Simulation summary

| Formula | Theory | Remark | Result |
|---|---|---|---|
| amorphous Ni57Ta43 | r²SCAN | a learned potential made the glass | harmonic heat capacity (100 K) 0.144 J/(g K); harmonic heat capacity (150 K) 0.180 J/(g K); harmonic heat capacity (200 K) 0.197 J/(g K); harmonic heat capacity (250 K) 0.206 J/(g K); harmonic heat capacity (300 K) 0.211 J/(g K); harmonic heat capacity (400 K) 0.217 J/(g K) |
| melt-quenched amorphous Nb–Hf–O (22.5 at.% Nb, 7.1 at.% Hf and 70.4 at.% O) | r2SCAN+rVV10 | a learned potential made the glass | harmonic heat capacity (100 K) 0.172 J/(g K); harmonic heat capacity (150 K) 0.258 J/(g K); harmonic heat capacity (200 K) 0.325 J/(g K); harmonic heat capacity (250 K) 0.375 J/(g K); harmonic heat capacity (300 K) 0.412 J/(g K); harmonic heat capacity (400 K) 0.461 J/(g K) |
| amorphous In15S85 | r2SCAN+rVV10 | a learned potential made the glass | harmonic heat capacity (500 K) 0.537 J/(g K); harmonic heat capacity (600 K) 0.544 J/(g K) |
| amorphous As39Sb24Se37 | r2SCAN+rVV10 | a learned potential made the glass | harmonic heat capacity (500 K) 0.280 J/(g K); harmonic heat capacity (600 K) 0.281 J/(g K) |